Calculated properties

1. orthorhombic WMoGe2Si2 [Cmmm], (010) slab, 16.2 Å thick layer: DFT (PBE) E_surf 1.67 J m⁻²
2. BaHg [Pm-3m], (110) surface, 17.3 Å film: MACE-MPA-0 (machine-learned potential) E_surf 0.32 J m⁻²
3. rhombohedral GaAlN2 [R3m], (11-20) slab, 6.3 Å thick layer: r2SCAN meta-GGA E_surf 2.24 J m⁻²
4. orthorhombic VCrAs2 [Pmc21], (010) slab, 6.2 Å thick layer: DFT-LDA E_surf 2.69 J m⁻²
5. monoclinic Ga4PAs2Sb [Cm], (010) slab, 4.1 Å thick layer: DFT (PBE) E_surf 0.41 J m⁻²
6. GaAl2P2As [P3m1], (11-20) surface, 7.8 Å film: MACE-MPA-0 (machine-learned potential) E_surf 0.71 J m⁻²
7. tetragonal BaFe2S4 [I4/m], (100) slab, 7.3 Å thick layer: r2SCAN+rVV10 (remark: doubtful: it includes the strain energy of another functional's geometry) E_surf 0.43 J m⁻²
8. tetragonal Zr2N [P42/mnm], (001) slab, 4.9 Å thick layer: vdW-DF-cx (remark: doubtful: it includes the strain energy of another functional's geometry) E_surf 2.50 J m⁻²
9. AuIn2Sn2 [C2/m], (001) surface, 6.4 Å film: DFT (PBE) E_surf 0.28 J m⁻²
10. β-ZrSi, (010) slab, 19.8 Å thick layer: DFT (PBEsol) E_surf 2.25 J m⁻²
11. B1 ScN, (001) slab, 6.8 Å thick layer: LAK (remark: doubtful: it includes the strain energy of another functional's geometry) E_surf 1.30 J m⁻²
12. Pt2Mo-type VNi2 [Immm], (100) surface, 6.2 Å film: DFT (PBEsol) E_surf 2.96 J m⁻²
13. tetragonal HfZrSe4 [I-4m2], (100) slab, 10.5 Å thick layer: DFT (PBE) (remark: doubtful: it includes the strain energy of another functional's geometry) E_surf 0.16 J m⁻²
14. trigonal GaAl2P3 [P3m1], (11-20) slab, 3.9 Å thick layer: optB88-vdW (remark: doubtful: it includes the strain energy of another functional's geometry) E_surf 0.87 J m⁻²
15. monoclinic Ni3Al4 [C2/m], (110) slab, 3.6 Å thick layer: MEAM (force field) E_surf 1.33 J m⁻²
16. cubic LiCdPtSn [F-43m], (110) slab, 6.9 Å thick layer: WC (remark: doubtful: it includes the strain energy of another functional's geometry) E_surf 0.84 J m⁻²